According to DFT-PBEsol, GaAlN2 (Cm) has a unit-cell parameter a of 11.55 angstrom, a unit cell dimension b of 3.147 angstrom and a c of 7.456 angstrom.
At the DFT-HSE06 level, a neutral Pb-on-Ti antisite (site 1 of 2) in Pb3ZrTi2O9 (P4mm) (30-atom cell) shows a calculated width of the largest electronic gap close to E_F of 2.598 eV and a calculated energy gap between occupied and unoccupied states of 2.598 eV.
According to DFT-PBE, the Al4 Ta1 Ti1 (0 1 0) surface (#38) (thickness t = 5.8 Å) (remark: doubtful: it includes the strain energy of another functional's geometry) has a surface energy per unit area of 1.76 J/m^2.
According to DFT-PBEsol, the (110) surface of Nb2RuPt (P4/mmm) (4.0 Å film) has an E_vac − E_F of 4.44 eV.
According to DFT-r2SCAN, Y incorporated on the Ba sublattice in tetragonal barium dioxide (#139) (1 out of 8) has a unit-cell parameter a of 3.804 angstrom, a c of 6.779 angstrom, a mean distance between the dopant and its 10 nearest neighbours of 2.569 angstrom and a volume change per atom of -1.422 %.
At the PET-MAD-S 1.6 (machine-learned potential) level, SnCN2H5IBr2 (#6) shows an average volume per atom of 19.7 Å³ per atom.
At the SevenNet-l3i5 (machine-learned potential) level, the ordered Sn0.5Ge0.5O2 (0 1 0) surface (#65) (thickness t = 6.6 Å) shows a surface energy per unit area of 0.80 J/m^2.
According to AM05, the ordered In0.5Ga0.5P (11-20) surface (#156) (thickness t = 4.0 Å) (remark: doubtful: it includes the strain energy of another functional's geometry) has a surface energy per unit area of 0.50 J/m^2.